## TaNi2Sb2 [Pnma]
r2SCAN+rVV10 results
plasma frequency: 4.00 eV
root mean square (RMS) electron velocity on the Fermi surface: 4.91 ×10⁵ m/s
resistivity–mean free path product (ρλ): 16.2 ×10⁻¹⁶ Ω m²
minimum plasma frequency: 1.03 eV
highest plasma frequency ω$_p$ in any direction: 6.22 eV
ρ × λ (best axis): 7.03 ×10⁻¹⁶ Ω m²

## orthorhombic SnPd$_4$Y [Pbam], 119Sn Mössbauer spectrum
r²SCAN results
Sn Mössbauer isomer shift with respect to CaSnO$_3$ or SnO$_2$: 1.52 mm/s
QS(Sn): -1.39 mm/s
V$_{zz}$ at the Sn nucleus: 15.3 ×10²¹ V/m²
electric field gradient asymmetry η at the tin nucleus: 0.80

## tetragonal RuBaAs [P4/nmm]
r2SCAN+rVV10 results
Ba 5d partial density of states at the Fermi level per eV per Ba atom: 0.84
Ru 4d partial density of states at the Fermi level per eV per Ru atom: 0.59
As 4s partial density of states at the Fermi level per eV per As atom: 0.013
As 4p partial density of states at the Fermi level per eV per As atom: 0.15

## LiFe3Cl9 [Cc]
r2SCAN+U+rVV10 results
average atomic basin volume of lithium from Bader analysis: 3.6 Å³
average atomic basin volume of iron from Bader analysis: 12.0 Å³
average atomic basin volume of chlorine from Bader analysis: 33.1 Å³

## MgNiIrSn [F-43m]
r²SCAN results
average atomic basin volume of magnesium from Bader analysis: 5.1 Å³
average atomic basin volume of nickel from Bader analysis: 14.6 Å³
average atomic basin volume of iridium from Bader analysis: 24.4 Å³
average atomic basin volume of tin from Bader analysis: 16.7 Å³

## monoclinic VMgF$_5$ [C2/c]
r2SCAN+U results
V/N: 12 Å^3/atom

## tetragonal GeO$_2$ [I$\bar{4}$2d]
r2SCAN shifted to the HSE06 gap results
optical absorption edge at 1 μm⁻¹ (direct transitions only): 6.10 eV
calculated absorption onset energy minus bandgap: 0.32 eV
optical absorption edge at 10 μm⁻¹ (direct transitions only): 6.46 eV
optical absorption coefficient for vertical transitions at a wavelength of 589 nm: 0.00 per μm
ideal solar cell efficiency for a 0.5 μm thick absorber with direct absorption only: 0.0 %

## trigonal Al$_2$V$_4$CN [P$\bar{3}$m1]
r²SCAN results
ε$_2$ at 3 eV excluding the intraband (Drude) term: 16
ε$_2$ at 5 eV excluding the intraband (Drude) term: 12